{"formula": "YSc4GaN6", "sg": "Pmmm", "xc": "HSE", "density [g/cm³]": 5.049, "mean distance to the nearest neighbour [Å]": 2.221, "lattice constant a [Å]": 3.189, "lattice constant b [Å]": 4.563, "lattice constant c [Å]": 9.549, "mean distance from the Ga site to its 6 nearest neighbours [Å]": 2.223}
{"formula": "La₄BiAsSb₂", "sg": "P2/m", "xc": "r²SCAN", "density [g/cm³]": 6.551, "mean distance to the nearest neighbour [Å]": 3.217, "lattice constant a [Å]": 7.957, "lattice constant b [Å]": 4.591, "lattice constant c [Å]": 7.969, "β of the conventional cell [°]": 109.4}
{"formula": "Zn₂Hg₄TeSe₅", "sg": "Cm", "xc": "r²SCAN", "density [g/cm³]": 7.192, "mean distance to the nearest neighbour [Å]": 2.541, "lattice constant a [Å]": 7.447, "lattice constant b [Å]": 12.80, "lattice constant c [Å]": 7.052, "β of the conventional cell [°]": 90.36}
{"formula": "ZnHgSn₂As₄", "sg": "I4̄", "xc": "r²SCAN", "density [g/cm³]": 6.207, "mean distance to the nearest neighbour [Å]": 2.537, "lattice constant a [Å]": 5.996, "lattice constant c [Å]": 11.95, "mean distance from Hg to its 4 nearest neighbours [Å]": 2.641, "mean distance from Zn to its 4 nearest neighbours [Å]": 2.480}
{"formula": "LuBiV2O8", "sg": "I-4m2", "xc": "r²SCAN", "density [g/cm³]": 6.247, "mean distance to the nearest neighbour [Å]": 1.816, "lattice constant a [Å]": 7.175, "lattice constant c [Å]": 6.339, "mean distance from Bi to its 8 nearest neighbours [Å]": 2.423, "mean distance from Lu to its 8 nearest neighbours [Å]": 2.355}
{"formula": "TiRh₂Ge₂", "sg": "Fmmm", "xc": "r²SCAN", "density [g/cm³]": 8.342, "mean distance to the nearest neighbour [Å]": 2.510, "mean distance from Ti to its 16 nearest neighbours [Å]": 3.126}
{"formula": "InGa2SbAs4", "sg": "Pmm2", "xc": "r²SCAN", "density [g/cm³]": 5.204, "mean distance to the nearest neighbour [Å]": 2.560, "lattice constant a [Å]": 4.148, "lattice constant b [Å]": 4.169, "lattice constant c [Å]": 12.47, "mean distance from the Sb site to its 4 nearest neighbours [Å]": 2.810}
{"formula": "La2TeS", "sg": "R3m", "xc": "r²SCAN", "density [g/cm³]": 6.072, "mean distance to the nearest neighbour [Å]": 3.016, "lattice constant a [Å]": 4.284, "lattice constant c [Å]": 22.58, "mean distance from the La site to its first shell of neighbours [Å]": 3.059}
{"formula": "L12 ScIr3", "sg": "Pm-3m", "xc": "r²SCAN", "density [g/cm³]": 17.05, "mean distance to the nearest neighbour [Å]": 2.777, "lattice constant a [Å]": 3.927, "mean distance from the Sc site to its 12 nearest neighbours [Å]": 2.777}
{"formula": "CSi₇", "sg": "R3", "xc": "r²SCAN", "density [g/cm³]": 2.730, "mean distance to the nearest neighbour [Å]": 2.092, "lattice constant a [Å]": 8.827, "lattice constant c [Å]": 5.642, "mean distance from the C site to its 4 nearest neighbours [Å]": 1.981}
{"formula": "Pt₆Cd₃Ag", "sg": "Pm", "xc": "GGA-PBEsol", "density [g/cm³]": 16.73, "mean distance to the nearest neighbour [Å]": 2.809, "lattice constant a [Å]": 4.909, "lattice constant b [Å]": 2.840, "lattice constant c [Å]": 11.61, "β of the conventional cell [°]": 97.94}
{"formula": "Ag₄Ni", "sg": "Fmmm", "xc": "GGA-PBEsol", "density [g/cm³]": 10.61, "mean distance to the nearest neighbour [Å]": 2.710, "mean distance from Ni to its 12 nearest neighbours [Å]": 2.696}
{"formula": "K2MgZnSTe2", "sg": "Cm", "xc": "r²SCAN", "density [g/cm³]": 3.503, "mean distance to the nearest neighbour [Å]": 2.677, "lattice constant a [Å]": 13.94, "lattice constant b [Å]": 4.404, "lattice constant c [Å]": 8.218, "β of the conventional cell [°]": 121.2}
{"formula": "CsRbTeF₄Br₂", "sg": "I4̄m2", "xc": "r²SCAN", "density [g/cm³]": 3.617, "mean distance to the nearest neighbour [Å]": 2.409, "lattice constant a [Å]": 7.513, "lattice constant c [Å]": 9.465, "mean distance from Rb to its 4 nearest neighbours [Å]": 2.848, "mean distance from Cs to its 4 nearest neighbours [Å]": 2.974}
{"formula": "c-Zr3N4", "sg": "I-43d", "case": "-0.5% biaxial strain in the (110) plane", "lab value": "unstrained Zr3N4 (cubic (c-Zr3N4), I-43d): density 7.15 g/cm³", "xc": "HSE", "density [g/cm³]": 7.208, "mean distance to the nearest neighbour [Å]": 2.206, "shortest distance from N to its first shell of neighbours [Å]": 2.204, "longest distance from N to its first shell of neighbours [Å]": 2.627, "strain normal to the (110) plane [%]": 0.352}
{"formula": "RbTaF3", "sg": "Pm-3m", "case": "-2.25% biaxial strain in the (001) plane", "xc": "r²SCAN", "density [g/cm³]": 6.850, "mean distance to the nearest neighbour [Å]": 2.301, "shortest distance from F to its first shell of neighbours [Å]": 2.106, "longest distance from F to its first shell of neighbours [Å]": 2.210, "strain normal to the (001) plane [%]": 2.574}
{"formula": "γ-Ge₃N₄", "sg": "Fd3̄m", "case": "uniaxially strained by +2% along [001]", "lab value": "unstrained Ge3N4 (γ, spinel, Fd-3m): density 6.57 g/cm³", "xc": "HSE", "density [g/cm³]": 6.567, "mean distance to the nearest neighbour [Å]": 1.918, "shortest distance from Ge to its first shell of neighbours [Å]": 1.894, "longest distance from Ge to its first shell of neighbours [Å]": 2.013, "mean transverse strain [%]": -0.572}
{"formula": "Ti₂Ru₄RhAl₃", "sg": "P4mm", "xc": "r²SCAN", "density [g/cm³]": 8.256, "mean distance to the nearest neighbour [Å]": 2.595, "lattice constant a [Å]": 3.028, "lattice constant c [Å]": 15.00, "mean distance from the Rh site to its 14 nearest neighbours [Å]": 2.808}
{"formula": "Mg₂SrWO₆", "sg": "C2/m", "xc": "r²SCAN", "density [g/cm³]": 5.201, "mean distance to the nearest neighbour [Å]": 1.978, "lattice constant a [Å]": 10.84, "lattice constant b [Å]": 5.382, "lattice constant c [Å]": 5.182, "β of the conventional cell [°]": 118.5}
{"formula": "SnS2", "sg": "Ibam", "lab value": "SnS2 (berndtite, P-3m1): density 4.5 g/cm³ (synthetic)", "xc": "r²SCAN+D3(BJ)", "density [g/cm³]": 3.489, "mean distance to the nearest neighbour [Å]": 2.416, "lattice constant a [Å]": 6.256, "lattice constant b [Å]": 8.638, "lattice constant c [Å]": 6.442, "mean distance from the Sn site to its 4 nearest neighbours [Å]": 2.416}
{"formula": "Ti3S3Se2Te", "sg": "R3", "xc": "r²SCAN+D3(BJ)", "density [g/cm³]": 4.513, "mean distance to the nearest neighbour [Å]": 2.474, "lattice constant a [Å]": 6.059, "lattice constant c [Å]": 18.24, "mean distance from the Ti site to its 6 nearest neighbours [Å]": 2.518}
{"formula": "Pt2AuCu2", "sg": "C2/m", "xc": "r²SCAN", "density [g/cm³]": 16.52, "mean distance to the nearest neighbour [Å]": 2.643, "lattice constant a [Å]": 8.413, "lattice constant b [Å]": 3.916, "lattice constant c [Å]": 5.891, "β of the conventional cell [°]": 132.3}
{"formula": "Li₂InAlSe₄", "sg": "I4̄", "xc": "HSE", "density [g/cm³]": 3.959, "mean distance to the nearest neighbour [Å]": 2.462, "lattice constant a [Å]": 5.930, "lattice constant c [Å]": 11.25, "mean distance from the Li site to its 4 nearest neighbours [Å]": 2.558}
{"formula": "In₂BP₃", "sg": "Imm2", "xc": "GGA-PBEsol", "density [g/cm³]": 4.652, "mean distance to the nearest neighbour [Å]": 2.173, "lattice constant a [Å]": 3.741, "lattice constant b [Å]": 11.43, "lattice constant c [Å]": 5.566, "mean distance from the In site to its 4 nearest neighbours [Å]": 2.519}